Calculated properties

With optB88-vdW, we obtain for the (010) surface of Ge5SSe2Te2 (space group Cm) (6.0 Å film) (remark: doubtful: the cell's symmetry or starting geometry may have kept it from a lower structure) a VBM depth below vacuum of 5.02 eV. With GGA-PBEsol, we obtain for the (100) facet of Nb₃MoCN₂ (space group I4mm, tetragonal) (10.9 Å thick layer) an E_surf of 1.69 J m⁻².